First-principles data

Q: What does PET-MAD-S 1.6 (machine-learned potential) give for the neutral Sb self-interstitial in AuPd4La2Sb3 (P-4m2) (30-atom cell, from the pure elements)?
A: The defect formation energy is 1.36 eV.

Q: What does DFT (r2SCAN) give for Ga substituting for Al (site 2 of 3) in Al3NiPt2 (R3m) (16.7% Ga)?
A: The lattice parameter a is 4.038 Å, the cell length c is 20.99 Å, the mean dopant–neighbour distance over the 10 closest atoms is 2.764 Å and the lattice volume change on a per-atom basis is 0.101 %.

Q: What does hybrid DFT (HSE06) give for ordered In0.2Al0.8As0.6Sb0.4 (Cm)?
A: The lattice parameter a is 13.88 Å, the b-axis lattice constant is 4.218 Å, the cell length c is 10.31 Å, the crystal density is 4.360 g/cm³, the avg. NN distance r_NN is 2.518 Å and the lattice parameter β (conventional cell) is 119.3 degrees.

Q: What does PET-MAD-S 1.6 (machine-learned potential) give for W4V5 (I4/mmm)?
A: The E_form is -0.11 eV atom⁻¹.

Q: What does hybrid DFT (HSE06) give for the (111) surface of NbRh3 (Pm-3m) (8.9 Å film)?
A: The vacuum work function is 4.93 eV.

Q: What does DFT (r2SCAN) give for the (110) surface of GaFe8 (I4/mmm) (11.9 Å film)?
A: The vacuum work function is 4.76 eV.

Task: estimate the DFT-PBEsol result for ZrScS (P4/nmm).
Answer: bulk modulus 86 GPa

Q: What does DFT (r2SCAN) give for a neutral Nb-on-Al antisite in Nb3Ru4Al (P4/mmm) (32-atom cell)?
A: The average outward breathing displacement of the defect's nearest neighbours is 0.016 Å and the largest host-atom relaxation distance is 0.088 Å.

Q: What does DFT (LDA) give for As substituting for O in ordered Mg0.25Cd0.25Zn0.5O (I-4) (1 in 16) (remark: doubtful)?
A: The M_tot per cell is 0.332 μ_B and the largest atomic spin magnetic moment is 0.173 μ_B.

Q: What does hybrid DFT (HSE06) give for ZrNb2CrC4 (R3m) (remark: doubtful: it includes the strain energy of another functional's geometry)?
A: The E_form is -0.51 eV atom⁻¹.

Q: What does r²SCAN+rVV10 give for the (110) surface of AlCuNiNb (F-43m) (6.3 Å film)?
A: The near-Fermi-level density of states (DOS, window half-width ≈ 0.2 eV) is 0.619 states/eV per atom.

Q: What does DFT-PBEsol give for GaNi4Ta (C2/m)?
A: The θ_D^el is 385.9 K.

Task: estimate the DFT-PBEsol result for the (101) surface of AgTaO3 (P4/mbm) (4.8 Å film) (remark: doubtful: the cells may differ in a second way, such as a distortion that only some of them made, so their differences needn't come from the stated change).
Answer: conduction band minimum below the vacuum level 4.21 eV

Q: What does DFT-PBEsol give for Te substituting for Sc in orthorhombic perovskite yttrium orthoscandate (1 in 8) (remark: doubtful: the cell may not be fully relaxed)?
A: The largest atomic spin magnetic moment is 0.190 μ_B.

Q: What does vdW-DF3-opt2 give for RhIrCr6 (Pm-3)?
A: The near-Fermi-level density of states (DOS, window half-width ≈ 0.4 eV) is 1.407 states/eV per atom.

Task: estimate the rev-vdW-DF2 result for Cl substituting for Se (site 6 of 7) in ordered TiPtS0.5Se3.5 (P3m1) (1 in 21) (remark: doubtful: it includes the strain energy of another functional's geometry).
Answer: substitutional energy -0.94 eV

Task: estimate the DFT-PBEsol result for Lu substituting for Sc (12-fold site) in Al2Zn9Sc3 (C2/m) (1 in 6).
Answer: near-Fermi-level density of states (DOS, window half-width ≈ 0.4 eV) 0.447 states/eV per atom

Task: estimate the rev-vdW-DF2 result for TaNbMo2Se8 (Cm).
Answer: mean atomic volume 21.1 Å3/atom

Q: What does N12 give for ordered MgHf0.25Zr0.25Ti0.5O3 (R3) (remark: doubtful)?
A: The m_e* is 5.23 m0.

Q: What does MACE-MPA-0 (machine-learned potential) give for the neutral Ge self-interstitial in AlYGe2O7 (C2) (33-atom cell, from the pure elements)?
A: The defect formation energy is 3.83 eV.

Q: What does DFT (r2SCAN) give for Te substituting for Br in Tl2PdCl3Br (Amm2) (1 in 4)?
A: The lattice parameter a is 4.167 Å, the b-axis lattice constant is 10.65 Å, the cell length c is 10.10 Å, the d_avg (doped site to nearest atom) is 2.530 Å and the lattice volume change on a per-atom basis is 0.645 %.

Q: What does PBEsol+SOC give for Mn3Co2 (C2/c)?
A: The near-Fermi-level density of states (DOS, window half-width ≈ 0.2 eV) is 1.373 states/eV per atom.

As measured, bulk Bi2O3 (cubic) has a band gap of 2.9 eV (300 K, approximate).
Task: estimate the DFT-PBEsol result for the (010) surface of bismuth sesquioxide (Pbcn) (5.2 Å film).
Answer: calculated band gap 2.86 eV

Task: estimate the hybrid DFT (HSE06) result for the (11-20) surface of CaAu2AgAl2 (P-3m1) (6.6 Å film).
Answer: calculated band gap 0.00 eV